1. Nb4P5 (I4/m): PET-OMat-S (machine-learned potential) volume 17 A^3/atom